First-principles data

[PBE] ordered Zn₀.₇₅Cd₀.₂₅O in Pm3̄m, no. 221 (remark: doubtful: the cell and its end members may not have kept one structure): mixing energy relative to CdO and ZnO in the Fm3̄m structure = 87.98 meV atom⁻¹